* CoNiCu (Imm2): PBE magnetic moment 0.8 μB/atom
* SnSi₅ (C2/m, #12): PBE computed smallest direct gap 0.375 eV
* GaAlAs2 (Cm), R3m order: PET-MAD-S 1.6+D3(BJ) (machine-learned potential) volume 23 Å³/atom
* GeSSe, sheet, -1.6% biaxial strain in its plane: PBE (remark: doubtful) work function 5.6 eV
* NaCrSe₂ (R3̄m, #166), uniaxial strain ∥ [11̄00]: +1.5%: MACE-MPA-0 (machine-learned potential) energy relative to the unstrained cell 1.201 meV/atom, uniaxial stress, positive in tension 1.204 GPa
* Cd₂SeTe (P3m1, #156), uniaxial strain ∥ [11̄00]: -2%: bond-order (force field) energy relative to the unstrained cell 1.470 meV/atom, uniaxial stress, positive in tension -0.845 GPa
* Sn₂CSi₅ (Cm, #8): MACE-MPA-0 (machine-learned potential) lowest optical phonon at the zone centre (negative if imaginary) 62.93 cm⁻¹
* Ca2PbSnO6 (I4/m), at 6 GPa: HSE06@PBE computed band gap 2.5 eV